Computed values

According to r2SCAN meta-GGA, perovskite YGaO₃ (Pnma) has a conduction-band effective mass of 0.48 m0.
According to r2SCAN+rVV10, Cs₂AuZnO (P2₁/m) has an average volume of cesium atoms by Bader partitioning of 35.4 Å³, an average volume of gold atoms by Bader partitioning of 33.2 Å³, an average volume of zinc atoms by Bader partitioning of 16.5 Å³ and an average volume of oxygen atoms by Bader partitioning of 18.0 Å³.
At the r2SCAN+rVV10 level, Cs4RhO4 (I4/m) shows an electron DOS effective mass of 12 m0, a conduction band effective density of states Nc at 300 K of 1e+21 per cm³, a CB1–CB2 separation within the CBM spin channel of 0.00 eV, a valence-band hole effective mass of 20 m0, a hole DOS mass mdh of 10 m0 and a valence-band effective DOS at 300 K of 8.4e+20 per cm³.
At the r2SCAN meta-GGA level, Pt₆Si₅ (P2₁/m) shows a Fermi-level density of states g(EF) in the presence of SOC of 0.12 per eV per atom and a cohesive energy including spin-orbit coupling of 5.61 eV/atom.
At the r2SCAN meta-GGA level, Ti3GaH (Pm-3m) shows a N_3d(EF) of Ti in states/(eV·Ti atom) of 1.12, a N_4s(EF) of Ga in states/(eV·Ga atom) of 0.007, a N_4p(EF) of Ga in states/(eV·Ga atom) of 0.25 and a N_1s(EF) of H in states/(eV·H atom) of 0.005.
At the HSE06 hybrid DFT level, RbNdTeSe (R3m) (remark: 4f levels left out) shows a calculated minimum direct energy gap of 2.78 eV, a calculated band gap in the presence of spin-orbit coupling of 1.80 eV and a calculated minimum direct band gap with spin-orbit coupling of 2.64 eV.
According to r2SCAN meta-GGA, LaLu₃S₆ (P2₁/m) has a conduction-band effective mass of 0.68 m0.
According to r2SCAN meta-GGA, Ba₃Cu₂O₆ (I4/mmm) has an average volume of barium atoms by Bader partitioning of 22.5 Å³, an average volume of copper atoms by Bader partitioning of 9.9 Å³ and an average volume of oxygen atoms by Bader partitioning of 13.4 Å³.